We ran r2SCAN+U on Sr3LaTi2O8 (P1) and found that its volume is 13.8 Å³/atom.